Calculated properties

At the HSE06 level, Cu₂KRbF₆ (P4/m) shows a formation energy of -2.31 eV per atom.
According to r2SCAN+rVV10, NaCs₂I (Fm3̄m) has a formation energy of -0.74 eV per atom.
At the r2SCAN level, ZrSmSb (I4/mmm) shows a formation energy of -0.95 eV per atom.
At the r2SCAN level, Mg₂LiNaN₂ (P2₁/m) shows a formation energy of -0.58 eV per atom.
At the HSE06 level, Pb₂C₂O₄Cl₂ (C2/m) shows a formation energy of -1.22 eV per atom.
According to r2SCAN, Sn₂Pd₂NbY (I4̄2d) has a formation energy of -0.68 eV per atom.
At the PBE level, ZrUN₂ (R3̄m) shows a formation energy of -1.54 eV per atom.
According to r2SCAN, CoMnB (Pbam) has a formation energy of -0.37 eV per atom.
According to r2SCAN+U+rVV10, V6O5F2 (R-3m) has a formation energy of -2.31 eV per atom.
At the r2SCAN level, Pt3Cd4Ga2 (I4/mmm) shows a formation energy of -0.43 eV per atom.
At the r2SCAN level, BiRh₂La₂ (P6₃/mmc) shows a formation energy of -0.76 eV per atom.
At the r2SCAN+rVV10 level, PdSeS (Cm) shows a formation energy of -0.28 eV per atom.
At the r2SCAN+U level, RhCoCl₆ (C2) shows a formation energy of -0.80 eV per atom.
According to r2SCAN, LuLiO₂ (Pnma) has a formation energy of -3.18 eV per atom.
According to r2SCAN, CrB (Cmcm) (no spin) has a formation energy of -0.41 eV per atom. In the lab, CrB (Cmcm) shows a formation enthalpy of -75.31 kJ/mol (298 K).
At the PBE level, B₄O₅S (C2) shows a formation energy of -2.06 eV per atom.